First-principles data

According to ωB97X-D3(BJ), gaseous triplet CuH(NH2)I (remark: a species has a lower, rearranged form; a species is a high-lying triplet, not what would really form) has a molecular dipole moment of 3.34 D.

According to B2GP-PLYP-D3(BJ)//ωB97X-D3(BJ), the electron-impact fragmentation of InCl2(NSi2H6) gas into the cation InCl(NSi2H6)⁺ and the atomic anion Cl⁻ (remark: not checked against measurements) has an E_th (thermochemical, 0 K) of 7.60 eV.

According to r2SCAN ΔSCF on r2SCAN+rVV10 geometries, a surface O atom (bonded to 2 Si; 2.6 Å below the surface's top heavy atom; one of 10 alike) of α-quartz SiO2(10-10) with 7.6 vicinal silanols per nm² (remark: its lab check passed, but had no case like this) has a binding energy E_b of the oxygen 1s level with respect to the vacuum level on a scale anchored to one measured peak of 538.11 eV, an O 1s BE shift from the substrate signal of -0.01 eV, an initial-state component of the O 1s binding energy shift with respect to the substrate line of -0.06 eV and a final-state relaxation term in BE(O 1s) − BE(substrate O 1s) of 0.05 eV.

According to ωB97M-V//ωB97X-D3(BJ), gaseous CuH2 (name: copper dihydride) has a change in anion energy upon geometry optimization from the neutral structure of -0.88 eV.

According to DD-PBE0 on HSE06 geometries, the Co(Ga) defect in indium gallium zinc oxide (P2/m) (Ga and Zn ordered in rows, charge +1, spin 3/2, about Cs symmetry, nucleus: O with 1 Co at 1.86 Å, 2 Zn at 2.01 Å and 1 Ga at 2.16 Å, 1.86 Å from the atom with the most spin) (remark: the ground state is unsure; the sign means little, as η is near 1) has an oxygen-17 quadrupole coupling constant (QCC) of -4.60 MHz.

At the r2SCAN level, the 90 O atoms in amorphous In-Ga-Zn oxide (In:Ga:Zn = 5:1:6) (defect-free, quenched sample 3) (remark: not checked against measurements; a learned potential made the glass) shows a mean initial-state O 1s BE shift of the 3 atoms with 4 Zn nearest neighbors (vs. the overall O mean) of 0.04 eV.

At the CCSD(T)//ωB97X-D3(BJ) level, the addition reaction MoO2I2 + HCl → MoO(OH)ClI2 in the gas phase (remark: not checked against measurements; part of the path wasn't followed, so the barrier may be higher; its basis overbinds saddles with such heavy atoms, so the barrier is probably too low) shows a ΔH‡(298 K) relative to separated reactants on the singlet surface of 61.7 kJ mol⁻¹.

According to r2SCAN + Boltzmann transport with electron-phonon scattering, Ta2Si (I4/mcm) (remark: this method missed its lab check) has a phonon-limited electrical resistivity along a at 295 K of 42.8 μΩ·cm, an electrical resistivity due to phonon scattering at 295 K, current along c of 27.9 μΩ·cm, a resistivity due to phonon scattering at T = 295 K (1/σ_avg, with σ averaged over directions) of 36.4 μΩ·cm and a carrier mean free path of the electrons at 295 K, as the ρλ product over the electron-phonon resistivity of 4.50 nm.